DFT results

Compound & Space group & Case & Functional & Remark & Result \\
\hline
scandium bismuth antimonide Sc5BiSb4 & I4/m & - & r2SCAN+rVV10 & - & net magnetization 0.0 μ_B/atom \\
K1 Mg4 N2 Na1 P4 Th2 & P4mm & - & r2SCAN+rVV10 & - & ρ 4.48 g/cm3; E_hull (compound itself excluded from the hull) 9 meV per atom; energy of cohesion 4.45 eV atom⁻¹ \\
nickel aluminum silicide Ni4Al3Si & P2_1 & (1 0 0) facet & BEEF-vdW, on RPBE's structures & - & OH adsorption energy (BEEF-vdW) -1.03 eV; BEEF-vdW chlorine adsorption energy E_ads -1.51 eV; BEEF-vdW adsorption energy of Cl relative to that of OH -0.48 eV \\
Ge1 Si7 & Pmma & - & r²SCAN & - & ρ 2.73 g/cm3; E_hull (compound itself excluded from the hull) 4 meV per atom; energy of cohesion 4.57 eV atom⁻¹ \\
Si35C37 & P3m1 & - & HSE & - & calculated energy gap 3.1 eV \\
cesium barium strontium germanide CsBaSr2Ge4 & Cmm2 & - & r²SCAN & - & atomic volume 36 Å³ per atom \\
Cu1 P5 Si1 Zn1 & I-4 & - & DD-r2SCANH with spin-orbit coupling & - & calculated energy gap 1.3 eV \\
B7 F64 Mn1 Sb7 W1 & Cmm2 & - & r2SCAN+rVV10 & the magnetic order is undecided & maximum on-site magnetic moment 3.67 μ_B; μ0M 0.06 T; energy of the lowest non-ferromagnetic order relative to the ferromagnetic state 0.0 meV per magnetic atom \\